formula	symmetry	system	theory	result
Ni₄Zn₃Al	I4/mmm, No. 139	using the Pt₄Zn₃Al cell parameters	WC	average DOS within approximately ±0.2 eV of the Fermi level 0.477 states/eV per atom
Mg₂BC₂	I4/mmm, No. 139	-	MS-B86bl	average DOS within approximately ±0.2 eV of the Fermi level 0.189 states/eV per atom
Zr₃IrRhNiAl₃	P6̄, No. 174	-	DFT-LDA	average DOS within approximately ±0.2 eV of the Fermi level 0.487 states/eV per atom
WRuIr₂	Cmcm, No. 63	-	OFR2	average DOS within approximately ±0.2 eV of the Fermi level 0.411 states/eV per atom
Hf2Se3Te	P3m1	-1.5% uniaxial strain along [1-100]	SOGGA	average DOS within approximately ±0.2 eV of the Fermi level 0.197 states/eV per atom
W₃Zn	Pm3̄n, No. 223	-	WC	average DOS within approximately ±0.2 eV of the Fermi level 0.419 states/eV per atom
Sb₂CrO₂Se₃	I4/mmm, No. 139	-	HISS	average DOS within approximately ±0.2 eV of the Fermi level 0.360 states/eV per atom; spin polarization ratio near the Fermi energy 23.55 %; largest on-site spin moment 3.196 μB
La₂NiCu₃	Pmm2, No. 25	-	HSEsol	average DOS within approximately ±0.2 eV of the Fermi level 0.555 states/eV per atom
epsilon-Hf₃N₂	-	under 4.5 GPa pressure	r²SCAN	average DOS within approximately ±0.2 eV of the Fermi level 0.253 states/eV per atom
YAu₂Zn₃	P6/mmm, No. 191	using the YNi₂Zn₃ cell parameters	r2SCAN+rVV10	average DOS within approximately ±0.2 eV of the Fermi level 0.374 states/eV per atom
In₂NiCu	P4/mmm, No. 123	using the Mg₂NiCu cell parameters	HSEsol	average DOS within approximately ±0.2 eV of the Fermi level 0.170 states/eV per atom; mean Fermi speed 12.81 10⁵ m/s
Al₂In	Pmmn, No. 59	using the Mg₂In cell parameters	r2SCAN+rVV10	average DOS within approximately ±0.2 eV of the Fermi level 0.458 states/eV per atom
ZrCu2Zn	Fm-3m	-	HSE	average DOS within approximately ±0.2 eV of the Fermi level 0.249 states/eV per atom; mean Fermi speed 6.708 10⁵ m/s
Fe₂Ni₂Al	R3̄m, No. 166	-	HSE12s	average DOS within approximately ±0.2 eV of the Fermi level 0.332 states/eV per atom; spin polarization ratio near the Fermi energy -41.50 %; largest on-site spin moment 3.406 μB
Cu2AgZn	P4/mmm	-	AM05	average DOS within approximately ±0.2 eV of the Fermi level 0.279 states/eV per atom; mean Fermi speed 10.47 10⁵ m/s
BaCuSn2	R-3m	-	GGA-PBEsol	average DOS within approximately ±0.2 eV of the Fermi level 0.331 states/eV per atom; mean Fermi speed 6.764 10⁵ m/s; shear modulus (VRH average) 27.02 GPa; Hill-averaged Young's modulus 68.73 GPa; elastic constant C11 93.19 GPa; elastic constant C12 32.49 GPa
NbMoSi₄	C2/m, No. 12	under 3 GPa pressure	MS0	average DOS within approximately ±0.2 eV of the Fermi level 0.267 states/eV per atom
Hf₂As₃S	P4mm, No. 99	-	GGA-PBEsol	average DOS within approximately ±0.2 eV of the Fermi level 0.189 states/eV per atom; shear modulus (VRH average) 63.47 GPa; Hill-averaged Young's modulus 163.4 GPa; elastic constant C11 188.8 GPa; elastic constant C12 115.6 GPa; elastic constant C13 72.98 GPa
Pb2GeSn	R-3m	-	HISS	average DOS within approximately ±0.2 eV of the Fermi level 0.096 states/eV per atom
RbKPb₂Sb₂	P4mm, No. 99	-	r²SCAN	average DOS within approximately ±0.2 eV of the Fermi level 0.331 states/eV per atom
MnGaSi	I4/mmm	+2% biaxial strain in the (001) plane, other dimensions held	r²SCAN	average DOS within approximately ±0.2 eV of the Fermi level 0.412 states/eV per atom; total energy per atom referenced to zero strain 11.73 meV atom⁻¹; mean biaxial stress (tension positive) 6.825 GPa
Cd₂Ge	Fm3̄m, No. 225	-	WC	average DOS within approximately ±0.2 eV of the Fermi level 0.232 states/eV per atom; mean Fermi speed 9.808 10⁵ m/s; elastic constant C12 54.67 GPa
TiPTe	Immm	on the lattice of TiPSe	WC	average DOS within approximately ±0.2 eV of the Fermi level 0.108 states/eV per atom
LaZr₂Ir₂	I4/mmm, No. 139	under 1 GPa pressure	MS2	average DOS within approximately ±0.2 eV of the Fermi level 0.739 states/eV per atom